With RPBE//rev-vdW-DF2, we obtain for the step in which adsorbed H2O and adsorbed Br react to give adsorbed HBr and adsorbed OH on Mo(321) an activation energy Ea (reference: reactants adsorbed separately) of 1.20 eV.